Calculated properties

1. (101) surface of α-cristobalite SiO2 with 4.9 Q³ silanols/nm², band of the O-H stretch of hydrogen-bonded OH bonded to Si (the lower in wavenumber of 2 such; one mode per cell) at the reacting site after the step O-SiMe3* + SiH(NMe2)3 → O-SiH(NMe2)2* + SiMe3(NMe2) (earlier: SiMe3(NMe2) binds at O-H and loses NMe2 as HNMe2), 1.6 nm² supercell: rev-vdW-DF2 (remark: the product may have lower forms) mean length of the stretching bonds 1.030 Å